{"compound": "amorphous gallium zinc oxide with an atomic Ga:Zn ratio of 2:1", "system": "Zn atom (bonded to 4 O; 3.97 Å from the defect) at interstitial H (charge -1; as a hydroxyl; nearest metals Ga at 2.5 Å, Zn at 2.5 Å, Zn at 2.5 Å, Ga at 3.0 Å and Ga at 3.0 Å)", "method": "HSE06 on r2SCAN geometries", "remark": "such values missed their lab check; a learned potential made the glass; metals trap two of the electrons; includes a lasting rearrangement of the glass", "⁶⁷Zn NQCC (C_Q) [MHz]": -21.8}
{"compound": "amorphous gallium zinc oxide with an atomic Ga:Zn ratio of 1:2", "system": "Zn atom (bonded to 4 O; 3.98 Å from the defect) at interstitial H (charge +1; as a hydroxyl; nearest metals Zn at 2.4 Å, Zn at 2.5 Å, Zn at 2.6 Å, Zn at 3.2 Å and Zn at 3.2 Å)", "method": "r²SCAN", "remark": "such values missed their lab check; a learned potential made the glass", "⁶⁷Zn NQCC (C_Q) [MHz]": 17.9, "electric-field-gradient (EFG) asymmetry η": 0.50}
{"compound": "amorphous gallium zinc oxide with an atomic Ga:Zn ratio of 1:5", "system": "Zn atom (bonded to 4 O at 1.93 to 2.09 Å), defect-free quenched configuration #4", "method": "HSE06 on r2SCAN geometries", "remark": "such values missed their lab check; a learned potential made the glass", "⁶⁷Zn NQCC (C_Q) [MHz]": 27.5}
{"compound": "amorphous indium zinc oxide with an atomic In:Zn ratio of 1:5", "system": "Zn atom (neighbours O at 1.94, 1.95 and 2.02 Å; H at 1.77 Å; nearest metal Zn at 2.70 Å; 1.77 Å from the defect) at an O vacancy holding one H (charge +1; as H on metal; the missing O was bonded to 4 Zn; nearest metals Zn at 1.9 Å, Zn at 1.9 Å, Zn at 2.1 Å, Zn at 2.6 Å and Zn at 3.2 Å)", "method": "r²SCAN", "remark": "such values missed their lab check; a learned potential made the glass", "⁶⁷Zn NQCC (C_Q) [MHz]": 19.9, "electric-field-gradient (EFG) asymmetry η": 0.06}
{"compound": "amorphous indium zinc oxide with an atomic In:Zn ratio of 1:3", "system": "Zn atom (bonded to 4 O; 2.95 Å from the defect) at an O vacancy holding two H (charge 0; as two H on metals; the missing O was bonded to 3 In and 1 Zn; nearest metals In at 1.7 Å, Zn at 2.3 Å, In at 2.4 Å, In at 2.7 Å and In at 3.6 Å)", "method": "LAK on r2SCAN geometries", "remark": "such values missed their lab check; a learned potential made the glass; the sign means little, as η is near 1", "⁶⁷Zn NQCC (C_Q) [MHz]": 21.6}
{"compound": "amorphous In-Zn oxide (In:Zn = 2:1)", "system": "Zn atom (bonded to 4 O; 3.42 Å from the defect) at interstitial H (charge +1; as a hydroxyl; nearest metals Zn at 2.4 Å, Zn at 2.5 Å, In at 2.6 Å, Zn at 2.6 Å and Zn at 3.0 Å)", "method": "r²SCAN", "remark": "such values missed their lab check; a learned potential made the glass", "⁶⁷Zn NQCC (C_Q) [MHz]": -10.6, "electric-field-gradient (EFG) asymmetry η": 0.59}
{"compound": "amorphous oxide with a metal composition of In:Ga:Zn = 2:3:1", "system": "Zn atom (bonded to 4 O; 2.79 Å from the defect) at an O vacancy holding one H (charge -1; as H on metal; the missing O was bonded to 1 In and 2 Ga; nearest metals In at 1.8 Å, Ga at 1.8 Å, Ga at 2.4 Å, Zn at 2.8 Å and In at 2.9 Å)", "method": "HSE06 on r2SCAN geometries", "remark": "such values missed their lab check; a learned potential made the glass; metals trap two of the electrons, and in HSE06 such forms are almost never as stable as charge +1", "⁶⁷Zn NQCC (C_Q) [MHz]": 21.3}
{"compound": "InGaZnO₄ in the amorphous phase", "system": "Zn atom (bonded to 5 O; 3.00 Å from the defect) at an O vacancy with one H 2.7 Å away (charge -1; as H on metal; the missing O was bonded to 1 In and 3 Zn; the metals nearest to the vacant site are In at 1.4 Å, Zn at 2.2 Å, Zn at 2.4 Å, Zn at 3.0 Å and In at 3.2 Å)", "method": "HSE06 on r2SCAN geometries", "remark": "such values missed their lab check; a learned potential made the glass; metals trap two of the electrons, and in HSE06 such forms are almost never as stable as charge +1; includes a lasting rearrangement of the glass", "⁶⁷Zn NQCC (C_Q) [MHz]": 35.9}